Calculated properties

antipolar orthorhombic (Pbca) HfO2 with Y on 12.5% of the cation sites and compensating vacancies on 3.12% of the O sites, clamped to the polar phase's (001) plane at -2% biaxial strain, in its own lowest orientation, one quasi-random Hf28Y4O62 cell
functional: DFT (PBEsol)
remark: not checked against measurements
total energy relative to the ferroelectric orthorhombic (Pca2_1) film: -32.8 meV per formula unit

ZrO2:La (Pca2₁, 6.25% cation-site substitution, 1.56% of O sites vacant for charge balance), clamped to the polar phase's (001) plane at -2% biaxial strain, in its own lowest orientation, one quasi-random Zr30La2O63 cell
functional: r2SCAN+rVV10
remark: not checked against measurements
total energy relative to the ferroelectric orthorhombic (Pca2_1) film: -22.6 meV per formula unit

tetragonal (P42/nmc) ZrO2, clamped to the polar phase's (011) plane at 0% biaxial strain, in its own lowest orientation
functional: HSE06 on r2SCAN+rVV10 geometries
remark: the same calculation in r2SCAN+rVV10 missed its lab check
total energy relative to the ferroelectric orthorhombic (Pca2_1) film: 36.9 meV per formula unit

t-phase HfO2 (P42/nmc) with 12.5% La (cation-site basis) and 3.12% compensating O vacancies (O-site basis), clamped to the polar phase's (111) plane at 0% biaxial strain, in its own lowest orientation, one quasi-random Hf28La4O62 cell
functional: DFT (PBEsol)
remark: the same calculation in r2SCAN+rVV10 missed its lab check; the tetragonal cell is distorted, and is tetragonal only on average; nearer to cubic than to tetragonal
total energy relative to the ferroelectric orthorhombic (Pca2_1) film: -16.7 meV per formula unit

t-phase ZrO2 (P42/nmc) with 6.25% Ba (cation-site basis) and 3.12% compensating O vacancies (O-site basis), clamped to the polar phase's (111) plane at 0% biaxial strain, in its own lowest orientation, one quasi-random Zr30Ba2O62 cell
functional: r2SCAN+rVV10
remark: this method missed its lab check; the tetragonal cell is distorted, and is tetragonal only on average
total energy relative to the ferroelectric orthorhombic (Pca2_1) film: -13.7 meV per formula unit

ZrO2:Sc (12.5 cat%) in the monoclinic P21/c phase with compensating V_O on 3.12% of sites, clamped to the polar phase's (001) plane at 0% biaxial strain, in its own lowest orientation, one quasi-random Zr28Sc4O62 cell
functional: DFT (r2SCAN)
remark: not checked against measurements
total energy relative to the ferroelectric orthorhombic (Pca2_1) film: -35.6 meV per formula unit

t-phase Hf0.5Zr0.5O2 (P42/nmc) with 6.25% Al (cation-site basis) and 1.56% compensating O vacancies (O-site basis), clamped to the polar phase's (001) plane at +1% biaxial strain, in its own lowest orientation, one quasi-random Hf15Zr15Al2O63 cell
functional: DFT (LDA)
remark: the same calculation in r2SCAN+rVV10 missed its lab check; the tetragonal cell is distorted, and is tetragonal only on average
total energy relative to the ferroelectric orthorhombic (Pca2_1) film: 7.7 meV per formula unit

tetragonal (P42/nmc) ZrO2 with In on 6.25% of the cation sites and compensating vacancies on 1.56% of the O sites, clamped to the polar phase's (001) plane at 0% biaxial strain, in its own lowest orientation, one quasi-random Zr30In2O63 cell
functional: DFT (r2SCAN)
remark: the same calculation in r2SCAN+rVV10 missed its lab check
total energy relative to the ferroelectric orthorhombic (Pca2_1) film: 22.1 meV per formula unit

Hf0.5Zr0.5O2:La (Pca2₁, 12.5% cation-site substitution, 3.12% of O sites vacant for charge balance), clamped to the polar phase's (111) plane at 0% biaxial strain, in its own lowest orientation, one quasi-random Hf14Zr14La4O62 cell
functional: DFT (PBEsol)
remark: not checked against measurements
total energy relative to the ferroelectric orthorhombic (Pca2_1) film: 0.0 meV per formula unit

HfO2:Sc (6.25 cat%) in the monoclinic P21/c phase with compensating V_O on 1.56% of sites, clamped to the polar phase's (001) plane at +2% biaxial strain, in its own lowest orientation, one quasi-random Hf30Sc2O63 cell
functional: r2SCAN+rVV10
remark: not checked against measurements
total energy relative to the ferroelectric orthorhombic (Pca2_1) film: -78.4 meV per formula unit

Hf0.5Zr0.5O2 + 6.25 at.% Ce (cation basis), orthorhombic Pbca, antipolar, clamped to the polar phase's (001) plane at +3% biaxial strain, in its own lowest orientation, one quasi-random Hf15Zr15Ce2O64 cell
functional: HSE06 on r2SCAN+rVV10 geometries
remark: not checked against measurements
total energy relative to the ferroelectric orthorhombic (Pca2_1) film: -4.8 meV per formula unit

polar o-ZrO2 with 6.25% of the cations replaced by Sn, clamped to the polar phase's (001) plane at 0% biaxial strain, in its own lowest orientation, one quasi-random Zr30Sn2O64 cell
functional: DFT (PBEsol)
remark: not checked against measurements
total energy relative to the ferroelectric orthorhombic (Pca2_1) film: 0.0 meV per formula unit

HfO2:Gd (6.25 cat%) in the monoclinic P21/c phase with compensating V_O on 1.56% of sites, clamped to the polar phase's (111) plane at 0% biaxial strain, in its own lowest orientation, one quasi-random Hf30Gd2O63 cell
functional: HSE06 on r2SCAN+rVV10 geometries
remark: not checked against measurements; the monoclinic phase is strongly distorted
total energy relative to the ferroelectric orthorhombic (Pca2_1) film: 7.5 meV per formula unit

tetragonal (P42/nmc) ZrO2 co-doped with 6.25 at.% La and 6.25 at.% Nb (cation basis), clamped to the polar phase's (001) plane at -2% biaxial strain, in its own lowest orientation, one quasi-random Zr28La2Nb2O64 cell
functional: DFT (LDA)
remark: the same calculation in r2SCAN+rVV10 missed its lab check
total energy relative to the ferroelectric orthorhombic (Pca2_1) film: -29.0 meV per formula unit

polar orthorhombic (Pca21) ZrO2 with Sr on 6.25% of the cation sites and compensating vacancies on 3.12% of the O sites, clamped to the polar phase's (001) plane at 0% biaxial strain, in its own lowest orientation, one quasi-random Zr30Sr2O62 cell
functional: HSE06 on r2SCAN+rVV10 geometries
remark: not checked against measurements
total energy relative to the ferroelectric orthorhombic (Pca2_1) film: 0.0 meV per formula unit

HfO2 (Pbcn, SG 60) with lanthanum at 6.25% of cation sites, charge neutrality being kept by oxygen vacancies at 1.56% of oxygen sites, clamped to the polar phase's (001) plane at -2% biaxial strain, in its own lowest orientation, one quasi-random Hf30La2O63 cell
functional: DFT (PBEsol)
remark: not checked against measurements
total energy relative to the ferroelectric orthorhombic (Pca2_1) film: 42.1 meV per formula unit